DFT results

When a two-dimensional crystal of ordered AlTe0.25Se0.5S0.25 (biaxially strained in plane by +1.5%) is calculated with PBE (remark: doubtful), the IP is 5.67 eV.
When a two-dimensional crystal of BrGaS is calculated with r²SCAN, the IP is 6.54 eV.
We ran PBEsol on a two-dimensional crystal of AlGa2In3Se6 (biaxially strained in plane by +4.8%) (remark: doubtful) and found that its IP is 5.85 eV.
We ran PBEsol on a two-dimensional crystal of InSb3Te6 (remark: doubtful) and found that its IP is 5.06 eV.
When a two-dimensional crystal of SSeW is calculated with LDA (remark: doubtful), the IP is 6.03 eV.
We ran PBEsol on a two-dimensional crystal of zirconium nitride iodide and found that its IP is 5.07 eV.
When a two-dimensional crystal of aluminum phosphide is calculated with LDA, the IP is 5.54 eV.
We ran PBE on a sheet of GeBi2SeTe3 (remark: doubtful) and found that its IP is 5.87 eV.
We ran HSEsol on a two-dimensional crystal of SeTeW (remark: doubtful) and found that its IP is 5.02 eV.
When a two-dimensional crystal of ordered Mg0.5Cd0.5Cl2 is calculated with LDA, the IP is 8.21 eV.
When a two-dimensional crystal of BrINbO is calculated with SCAN, the IP is 5.60 eV.
We ran PBE on a sheet of ZrS2 (on the lattice of ZrSe2) and found that its IP is 6.77 eV.
We ran HSE06 on a sheet of LiAlI4 and found that its IP is 6.68 eV.
We ran r²SCAN on a sheet of ScInNb2S4Se4 (remark: doubtful) and found that its IP is 5.66 eV.
When a two-dimensional crystal of GaGe2S5Sb (lattice parameters set to ScGe2SbS5 values) is calculated with PBE (remark: doubtful), the IP is 5.37 eV.
When a sheet of BiSbTe3 (+1.5% biaxial strain in its plane) is calculated with PBEsol+D3 (remark: doubtful), the IP is 5.18 eV.